First-principles data

Task: estimate the DFT-HSE06 result for a C-for-N substitution next to a Ge-for-Ga substitution in gallium mononitride.
Answer: total magnetic moment in charge state +1 1 Bohr magnetons and total magnetic moment in charge state 0 0 Bohr magnetons

Q: What does DFT-HSE06 give for a F-for-O substitution next to a Ta-for-Hf substitution in hafnium zirconate (#7) (an ordered alloy)?
A: The total magnetic moment in charge state +2 is 0 Bohr magnetons, the total magnetic moment in charge state +1 is 1 Bohr magnetons and the total magnetic moment in charge state -2 is 0 Bohr magnetons.

Q: What does DFT-HSE06 give for an Y-for-Al substitution next to an Al-site vacancy in aluminium nitride (remark: Y_Al–v_Al can rearrange into a lower defect)?
A: The total magnetic moment in charge state -1 is 2 Bohr magnetons, the total magnetic moment in charge state -2 is 1 Bohr magnetons and the total magnetic moment in charge state -3 is 0 Bohr magnetons.

Q: What does DFT-HSE06 give for C on Si's site next to interstitial O in diamond cubic Si (Fd-3m)?
A: The total magnetic moment in charge state 0 is 0 Bohr magnetons.

Q: What does DFT-HSE06 give for a S-for-O substitution next to a Sr-for-Hf substitution in baddeleyite-type hafnium(IV) oxide (remark: S_O–Sr_Hf(+4) may not be converged)?
A: The total magnetic moment in charge state +4 is 0 Bohr magnetons.

Q: What does DFT-HSE06 give for a C-for-Al substitution next to a Ga-for-Al substitution in corundum (aluminum(III) oxide) (remark: C_Al–Ga_Al(-4) has rearranged away from the named sites; the host may rearrange around C_Al–Ga_Al(-4); C_Al–Ga_Al(-4) may not be converged)?
A: The total magnetic moment in charge state -4 is 1 Bohr magnetons.

Q: What does DFT-HSE06 give for a Si-for-Zr substitution next to interstitial F in monoclinic zirconium(IV) oxide (remark: Si_Zr–F_i can rearrange into a lower defect; the host may rearrange around Si_Zr–F_i(+2); another spin is within 0.1 eV)?
A: The total magnetic moment in charge state +2 is 3 Bohr magnetons.

Q: What does DFT-HSE06 give for a C-for-O substitution next to a Hf-for-Si substitution in low quartz (silicon(IV) oxide) (remark: C_O–Hf_Si(+4) can rearrange into a lower defect; C_O–Hf_Si(+4) has rearranged away from the named sites; C_O–Hf_Si(+4) may not be converged; the host may rearrange around C_O–Hf_Si(+4))?
A: The total magnetic moment in charge state +4 is 0 Bohr magnetons.

Task: estimate the DFT-HSE06 result for interstitial F in cubic diindium trioxide (remark: F_i can rearrange into a lower defect).
Answer: total magnetic moment in charge state 0 1 Bohr magnetons and total magnetic moment in charge state -1 0 Bohr magnetons

Task: estimate the DFT-HSE06 result for a N-for-O substitution next to a Ga-site vacancy in monoclinic gallium sesquioxide (remark: N_O–v_Ga(-4) may not be converged; N_O–v_Ga can rearrange into a lower defect).
Answer: total magnetic moment in charge state -4 0 Bohr magnetons

Task: estimate the DFT-HSE06 result for a C-site vacancy in 4H-carborundum.
Answer: total magnetic moment in charge state +2 0 Bohr magnetons, total magnetic moment in charge state +1 1 Bohr magnetons, total magnetic moment in charge state 0 0 Bohr magnetons, total magnetic moment in charge state -1 1 Bohr magnetons and total magnetic moment in charge state -2 0 Bohr magnetons

Q: What does DFT-HSE06 give for substitutional Sn next to a C self-interstitial in diamond (carbon) (remark: Sn_C–C_i(+1) may not be converged)?
A: The total magnetic moment in charge state +1 is 1 Bohr magnetons.

Task: estimate the DFT-HSE06 result for S on As's site in CuAu-I ordered InGaAs2 (P-4m2) (an ordered alloy).
Answer: total magnetic moment in charge state +1 0 Bohr magnetons

Task: estimate the DFT-HSE06 result for a Na-for-Cu substitution next to a Cu-site vacancy in red copper oxide (#224).
Answer: total magnetic moment in charge state -1 0 Bohr magnetons

Task: estimate the DFT-HSE06 result for an Al-for-Zn substitution next to a Ga-site vacancy in indium gallium zinc oxide (#10) (an ordered alloy) (remark: the host may rearrange around Al_Zn–v_Ga(+1); Al_Zn–v_Ga can rearrange into a lower defect).
Answer: total magnetic moment in charge state +1 1 Bohr magnetons